Calculated properties

Compound  Space group  Case  Method  D(E) averaged from about 0.2 eV below to about 0.2 eV above EF [states/eV per atom]  ⟨vF⟩ [10⁵ m/s]  E_strained − E_unstrained [meV/atom]  Mean biaxial stress (tension positive) [GPa]
LiIrGa2  Fm-3m, cubic  -1.5% (001) biaxial strain  BLYP  0.437  7.252  1.361  -0.724